When MnCo2B [Fm-3m, no. 225] is calculated with DFT-PBE, the mass density is 7.93 g/cc, the formation energy with respect to competing phases is 298 meV atom⁻¹, the E_coh is 5.00 eV per atom and the Fermi-level density of states is 0.41 per eV per atom.

We ran DFT (r2SCAN) on GdFe2Ge2 [I4/mmm] and found that its mass density is 8.14 g/cc, its formation energy with respect to competing phases is -22 meV atom⁻¹, its E_coh is 4.67 eV per atom and its Fermi-level density of states is 0.34 per eV per atom.

When Li2PdO3 [C2/m, no. 12] is calculated with DFT (r2SCAN), the mass density is 5.18 g/cc, the formation energy with respect to competing phases is -82 meV atom⁻¹ and the E_coh is 4.07 eV per atom.

When CsK2RhF6 [R3m, no. 160] is calculated with DFT (r2SCAN), the mass density is 3.92 g/cc and the E_coh is 3.94 eV per atom.

We ran r²SCAN+D4 on La(OH)3·H2O [P21, no. 4] and found that its mass density is 3.86 g/cc and its formation energy with respect to competing phases is 11 meV atom⁻¹.

When Mo3Si4O8S6 [P-62m, no. 189] is calculated with r²SCAN+rVV10, the mass density is 3.58 g/cc, the formation energy with respect to competing phases is 42 meV atom⁻¹ and the E_coh is 5.87 eV per atom.

We ran DFT-PBE on TmNi2B2 [C2/c, no. 15] (no spin) and found that its mass density is 8.59 g/cc and its Fermi-level density of states is 0.50 per eV per atom.

We ran vdW-DF-cx on NbHSe2 [R3m] and found that its mass density is 6.33 g/cc and its formation energy with respect to competing phases is -59 meV atom⁻¹.

We ran DFT (r2SCAN) on Ba3Ti3O6(BO3)2 [P31m, no. 157] and found that its mass density is 4.95 g/cc, its formation energy with respect to competing phases is 12 meV atom⁻¹ and its E_coh is 6.55 eV per atom.

We ran DFT (r2SCAN) on Ti3ZnGa2Al4 [Cmmm, no. 65] and found that its mass density is 4.95 g/cc, its E_coh is 4.01 eV per atom and its Fermi-level density of states is 0.367 per eV per atom.

We ran r²SCAN+rVV10 on KSnP [R3m, no. 160] and found that its mass density is 3.59 g/cc, its formation energy with respect to competing phases is 8 meV atom⁻¹ and its E_coh is 3.10 eV per atom.

We ran DFT (r2SCAN) on LiTlSnO4 [Imma, no. 74] and found that its mass density is 6.89 g/cc, its formation energy with respect to competing phases is 53 meV atom⁻¹ and its E_coh is 4.12 eV per atom.

When UTa3C2N2 [P63/mmc, no. 194] is calculated with DFT (r2SCAN), the mass density is 14.69 g/cc, the E_coh is 7.80 eV per atom and the Fermi-level density of states is 0.328 per eV per atom.

When BaVF6 [P-1, no. 2] is calculated with r²SCAN+U, the mass density is 4.52 g/cc and the formation energy with respect to competing phases is -91 meV atom⁻¹.

When inverse spinel Mn2FeO4 [Imma] is calculated with PBE+U, the mass density is 4.68 g/cc.

We ran DFT (r2SCAN) on VFeCoBe [P4/nmm, no. 129] and found that its mass density is 7.21 g/cc, its formation energy with respect to competing phases is 35 meV atom⁻¹, its E_coh is 4.66 eV per atom and its Fermi-level density of states is 0.09 per eV per atom.